compound; symmetry; method; lowest optical-branch frequency at the BZ center (negative for an imaginary mode) [1/cm]
In3GaP3Sb; Amm2, orthorhombic; PET-OMat-S (machine-learned potential); 45.37
Hf5Ru4In; P4/mmm, tetragonal; PET-OMat-S (machine-learned potential); 40.03